First-principles data

super-Cmcm InSb by DFT-r2SCAN -> density of states within about 0.4 eV of the Fermi level 0.376 states/eV per atom, energy relative to the zinc blende structure 181.2 meV/atom
SrSnO2 [P4mm] by mBJ -> calculated band gap 1.3 eV
ordered Ge$_{0.4}$Si$_{0.6}$ [C2/m, no. 12], +2% biaxial strain in the (001) plane by GFN1-xTB (tight binding) (remark: doubtful: the gap is so narrow that the bands may be inverted) -> hole mass (harmonic mean over directions) 0.223 m_e
Pb3SnO [Pm-3m] by DFT-PBE -> formation energy -0.3 eV per atom
Ru$_5$Ir [P$\bar{6}$m2, no. 187], +0.8% uniaxial strain along [1-100] by DFT (LDA) (remark: doubtful: the k-mesh, or the interpolation on it, may be too coarse) -> density of states within about 0.2 eV of the Fermi level 0.804 states/eV per atom
MgMnCo2Ag2 [P21/m] by DFT-PBEsol -> density of states within about 0.4 eV of the Fermi level 0.950 states/eV per atom, spin polarisation near the Fermi level -17.80 %, largest spin moment on one atom 2.705 μB
rutile TiO$_2$, +2.4% biaxial strain in the (001) plane by DFT-PBEsol -> lowest optical phonon at the zone centre (negative if imaginary) -83.50 cm⁻¹, mean electronic relative permittivity 7.812, long-wavelength refractive index (mean over directions) 2.795; vs experimental value: unstrained TiO2 (rutile, P42/mnm): electronic permittivity = 7.37 (weighted mean over directions), refractive index = 2.903 (at 589 nm, higher of two principal indices)
In$_3$GaTeSe$_3$ [Pm, no. 6], -0.75% biaxial strain in the (001) plane by PBEsol+D3 -> electron effective mass 0.08 electron masses